First-principles data

When polar orthorhombic (Pca21) ZrO₂ with Ti on 12.5% of the cation sites (coherently strained (111) film, -2% biaxial, disorder represented by one Zr₂₈Ti₄O₆₄ quasirandom cell, single ferroelectric domain, 1-axis long, 3-axis parallel to the fluorite-referenced polarization) is calculated with r2SCAN+rVV10 (remark: not checked against measurements), the piezoelectric constant e33 is -2.43 C m⁻², the piezoelectric constant e31 is -2.14 C m⁻², the piezoelectric constant e32 is -2.56 C m⁻², the piezoelectric constant e15 is -0.34 C m⁻² and the piezoelectric constant e24 is 0.87 C m⁻².
When wurtzite AlN doped with La (8.33% of all cation sites), with the dopants restricted to alternating c-planes (unstrained single-domain Al₄₄La₄N₄₈ supercell) is calculated with HSE06 hybrid DFT (remark: not checked against measurements), the piezoelectric constant e33 is 1.29 C m⁻², the piezoelectric constant e31 is -0.55 C m⁻², the piezoelectric constant e15 is -0.48 C m⁻² and the effective e31 of a clamped film is -0.93 C m⁻².
When Zn/O co-substituted wurtzite GaN (2.08% of cation sites Zn, 2.08% of anion sites O) (cell and ions relaxed to zero stress, one Ga₄₇ZnN₄₇O SQS cell, single ferroelectric domain) is calculated with DFT-LDA (remark: not checked against measurements), the piezoelectric constant e33 is 0.82 C m⁻², the piezoelectric constant e31 is -0.46 C m⁻², the piezoelectric constant e15 is -0.32 C m⁻² and the effective e31 of a clamped film is -0.67 C m⁻².
When wurtzite GaN with In on 16.7% of the cation sites ((0001) film at +1% biaxial strain, one quasi-random Ga40In8N48 cell, single domain) is calculated with DFT-LDA (remark: not checked against measurements), the piezoelectric constant e33 is 1.02 C m⁻², the piezoelectric constant e31 is -0.41 C m⁻², the piezoelectric constant e15 is -0.30 C m⁻² and the effective e31 of a clamped film is -0.69 C m⁻².
When polar orthorhombic Hf₀.₅Zr₀.₅O₂ (space group 29) with cation-site Pb at 9.38% and compensating O vacancies on 4.69% of the O sublattice (at zero stress, single quasirandom Zr₁₅Hf₁₄Pb₃O₆₁ supercell without domain walls, tensor axes: 1 long axis, 3 along P (P = 0 in fluorite)) is calculated with r2SCAN+rVV10 (remark: not checked against measurements), the piezoelectric constant e33 is -1.53 C m⁻², the piezoelectric constant e31 is -1.70 C m⁻², the piezoelectric constant e32 is -2.20 C m⁻², the piezoelectric constant e15 is -0.29 C m⁻² and the piezoelectric constant e24 is 0.58 C m⁻².
We ran DFT-LDA on wz-GaN with Ge and compensating vacancies on 6.25% and 2.08% of the cation lattice sites, respectively (cell and ions relaxed to zero stress, one Ga₄₄Ge₃N₄₈ SQS cell, single ferroelectric domain) (remark: not checked against measurements) and found that its piezoelectric constant e33 is 0.84 C m⁻², its piezoelectric constant e31 is -0.45 C m⁻², its piezoelectric constant e15 is -0.33 C m⁻² and its effective e31 of a clamped film is -0.65 C m⁻².
We ran DFT (PBEsol) on polar orthorhombic (Pca21) ZrO2 with Ce on 12.5% of the cation sites ((001) film at -2% biaxial strain, one quasi-random Zr28Ce4O64 cell, single domain, axis 1 the long one and 3 along the polarization as counted from fluorite) (remark: not checked against measurements) and found that its piezoelectric constant e33 is -0.92 C m⁻², its piezoelectric constant e31 is -0.37 C m⁻², its piezoelectric constant e32 is -1.71 C m⁻², its piezoelectric constant e15 is 0.07 C m⁻² and its piezoelectric constant e24 is 0.90 C m⁻².
When polar orthorhombic (Pca21) Hf₀.₅Zr₀.₅O₂ with La on 6.25% of the cation sites and P on 6.25% of the cation sites (at zero stress, single quasirandom Hf₁₄Zr₁₄La₂P₂O₆₄ supercell without domain walls, tensor axes: 1 long axis, 3 along P (P = 0 in fluorite)) is calculated with HSE06 hybrid DFT (remark: not checked against measurements; the polar phase is strongly distorted; a more distorted form of the stress-free polar phase is lower; functionals disagree widely), the piezoelectric constant e33 is 0.58 C m⁻².
When wurtzite AlN co-doped with Be (16.7% of cation sites) and Sn (16.7% of cation sites) (cell and ions relaxed to zero stress, one Al₃₂Be₈Sn₈N₄₈ SQS cell, single ferroelectric domain) is calculated with DFT-LDA (remark: not checked against measurements), the piezoelectric constant e33 is 1.56 C m⁻², the piezoelectric constant e31 is -0.64 C m⁻², the piezoelectric constant e15 is -0.35 C m⁻² and the effective e31 of a clamped film is -1.14 C m⁻².
When wurtzite ZnO with Mn on 8.33% of the cation sites (stress-free, one quasi-random Zn44Mn4O48 cell, single domain) is calculated with HSE06 hybrid DFT (remark: not checked against measurements), the piezoelectric constant e33 is 1.17 C m⁻², the piezoelectric constant e31 is -0.57 C m⁻², the piezoelectric constant e15 is -0.43 C m⁻² and the effective e31 of a clamped film is -1.15 C m⁻².
When wz-AlN with Si and compensating vacancies on 18.8% and 6.25% of the cation lattice sites, respectively (cell and ions relaxed to zero stress, one Al₃₆Si₉N₄₈ SQS cell, single ferroelectric domain) is calculated with DFT-LDA (remark: not checked against measurements), the piezoelectric constant e33 is 1.66 C m⁻², the piezoelectric constant e31 is -0.67 C m⁻², the piezoelectric constant e15 is -0.34 C m⁻² and the effective e31 of a clamped film is -1.17 C m⁻².
We ran r2SCAN meta-GGA on polar orthorhombic (Pca21) Hf0.5Zr0.5O2 with Ba on 3.12% of the cation sites and compensating vacancies on 1.56% of the O sites ((001) film at -3% biaxial strain, one quasi-random Zr16Hf15BaO63 cell, single domain, axis 1 the long one and 3 along the polarization as counted from fluorite) (remark: not checked against measurements; functionals disagree widely) and found that its piezoelectric constant e33 is -0.43 C m⁻².